r2SCAN meta-GGA run on hexagonal intermetallic AcZr35 (P-6m2, #187) finished: bulk modulus K = 91 GPa
r²SCAN+rVV10 run on Ga2Se3 (P3m1) finished: mass per unit volume = 5.33 g/cm³, cohesive energy per atom = 3.44 eV/atom; vs lab value: Ga2Se3 (phase not stated): cohesive energy 3.37 eV per atom (heats of formation)
r2SCAN meta-GGA run on Li2Ca2Sn2Te5 (P-3m1) finished: mass per unit volume = 4.84 g/cm³, signed distance to the hull of all other phases (positive above) = 41 meV atom⁻¹, cohesive energy per atom = 3.37 eV/atom
r2SCAN meta-GGA run on hexagonal Ru2B (ruthenium boride) (P-6m2, #187), (10-11) surface plane finished: E_surf = 2.9 J/m2
r²SCAN+rVV10 run on CsThCuPo3 (Pnma) finished: shear modulus μ = 11 GPa, Young's modulus = 28 GPa
r²SCAN+rVV10 run on triclinic As4C12F31IN12(10-2) surface (P1, #1) finished: E_surf = 0.1 J/m2
DFT (PBEsol) run on orthorhombic Pt3BiSb2 (platinum bismuth antimonide) (Cmcm, #63) finished: net magnetization = 0.0 Bohr magnetons per atom
r2SCAN meta-GGA run on Ac2CuO4 (I4/mmm) finished: shear modulus μ = 71 GPa, Young's modulus = 183 GPa
r2SCAN meta-GGA run on InGa15As16 (P3m1), (01-13) surface finished: E_surf = 0.8 J/m2
r2SCAN meta-GGA run on monoclinic AlCuS6Te2Zn6 (Cm, #8) finished: formation energy per atom = -0.8 eV/atom
r²SCAN+rVV10 run on monoclinic HgSe3 (mercury selenide) (C2, #5) finished: mass per unit volume = 6.88 g/cm³, signed distance to the hull of all other phases (positive above) = 35 meV atom⁻¹, cohesive energy per atom = 2.30 eV/atom
r2SCAN meta-GGA run on Mn2Fe3As4 (P42/m) finished: bulk modulus K = 68 GPa
r2SCAN meta-GGA run on cubic AlF6KNaTl (F-43m, #216) finished: bulk modulus K = 54 GPa
r2SCAN meta-GGA run on KYZrO4 (Pmmn) finished: formation energy per atom = -3.3 eV/atom
r2SCAN meta-GGA run on LiZn2PSe (R3m) finished: optical dielectric constant calculated with r2SCAN = 7.53
r2SCAN meta-GGA run on Sr4NiPd3B4N4 (Pm) finished: mass per unit volume = 5.29 g/cm³, signed distance to the hull of all other phases (positive above) = 272 meV atom⁻¹, cohesive energy per atom = 4.96 eV/atom, density of states at the Fermi energy = 0.15 per eV per atom